Simulation summary

When Sc5Rh4Cu (P4/mmm) is calculated with r2SCAN, the theoretical band-gap energy is 0.00 eV. When Mn4NbTi3 (C2/m) is calculated with r2SCAN, the density ρ is 7.123 g cm⁻³, the average nearest-neighbour interatomic distance is 2.563 Å, the length of lattice vector a is 8.452 Å, the b lattice parameter is 5.972 Å, the c-axis lattice parameter is 9.428 Å and the conventional-cell β is 116.6 °. When As3Mo2 (C2/m) is calculated with PBEsol, the DOS within ~0.2 eV of E_F is 0.397 states/eV per atom. We ran PBEsol on Si5Sn (R32) and found that its isotropic shear modulus μ (Hill approximation) is 50.86 GPa, its E_Hill is 126.1 GPa, its C11 is 157.5 GPa, its C12 is 48.20 GPa and its C13 is 32.49 GPa. We ran r2SCAN+D3(BJ) on F6NO2V (Cmmm) and found that its formation energy from the elements is -1.99 eV atom⁻¹. When Ru3Si3V2W (Amm2) is calculated with OFR2 (remark: doubtful: it includes the strain energy of another functional's geometry), the formation energy from the elements is -0.37 eV atom⁻¹. When ferroelectric LiNbO3 (R3c) is calculated with r2SCAN, the hole effective mass (harmonic mean over directions) is 1.813 m_0. When CrNi9Sc2 (P4/mmm) (uniaxial ε_[001] = +1.5%, ε_⊥ = 0) is calculated with BEEF-vdW, the magnetic moment is 0.09 μ_B/atom. We ran PBEsol+SOC on a two-dimensional crystal of GeSeTe (biaxial in-plane strain ε = +0.5%) (remark: doubtful) and found that its E_vac − E_F is 5.15 eV. In the lab, BI3 (BCl3 type, P63/m) at ambient pressure shows a = 7 Å. In the lab, BI3 (P63/m) at ambient pressure shows a density of 3.96 g/cm³ (298 K). We ran HSE06+D3 on boron triiodide (P63/m) (at 4 GPa) and found that its length of lattice vector a is 6.555 Å, its c-axis lattice parameter is 6.569 Å, its density ρ is 5.319 g cm⁻³, its average nearest-neighbour interatomic distance is 2.093 Å, its shortest I nearest-neighbour distance is 2.093 Å and its longest I–neighbour distance in the first coordination sphere is 2.093 Å. When Br5CsSn2 (I4/mcm) is calculated with PBEsol+D3 (remark: doubtful), the electron effective mass is 0.39 m_0. When Mn2NiPdPt2Ru2 (C2/m) (at the lattice parameters of Fe2Pt2PdMn2Ni) is calculated with r2SCAN, the theoretical band-gap energy is 0.00 eV. When In6PSb5 (Pmmm) is calculated with PBEsol, the n(193 nm) is 0.344. We ran r2SCAN on AgAlAu4 (C2/m) (at the lattice parameters of Au4AgSn) and found that its average nearest-neighbour interatomic distance is 2.895 Å and its average distance from the Al site to its 12 nearest neighbors is 2.955 Å. We ran HSE06 on FeMn (P-3m1) and found that its theoretical band-gap energy is 0.00 eV. When ClCs2CuI5Mn (Fmm2) (120° spiral magnetic order) is calculated with HSEsol, the theoretical band-gap energy is 0.97 eV. When CaHF (Pmmn) is calculated with PBEsol, the atomic volume is 13.2 Å³ per atom. When BaPdS2O (Cmcm) is calculated with PBEsol+DMFT, the largest persistent d-electron local moment in the paramagnet is 0.132 μ_B, the highest instantaneous on-site magnetic moment of the d electrons is 0.964 μ_B and the effective mass enhancement is 1.099. We ran r2SCAN+rVV10 on AsGa3N5Sb3 (P3m1) (+0.5% (0001) biaxial strain) and found that its DOS within ~0.4 eV of E_F is 0.211 states/eV per atom. When AgCdCuSe2SiTe2 (P1) is calculated with PET-MAD-S 1.6 (machine-learned potential), the formation energy from the elements is -0.34 eV atom⁻¹. We ran RS-DDH on Br2Cl4Rb2Te (I4/mmm) (uniaxial ε_[110] = +1.6%, ε_⊥ = 0) and found that its theoretical E_g^dir is 4.264 eV. When I6PbPd (R-3m) (-0.75% (0001) biaxial strain) is calculated with r2SCAN-L (remark: doubtful: the average over energy may be far from the value at the Fermi level itself, and can even change the other way), the DOS within ~0.2 eV of E_F is 0.485 states/eV per atom. We ran r2SCAN on strontium trisulfide (Aea2) (-1.2% (001) biaxial strain) (remark: doubtful: two programs disagree under PBEsol) and found that its electron effective mass is 0.79 m_0. We ran HSE06 on Au8Cu2Mn (C2/m) (-0.75% (100) biaxial strain) and found that its theoretical band-gap energy is 0.00 eV.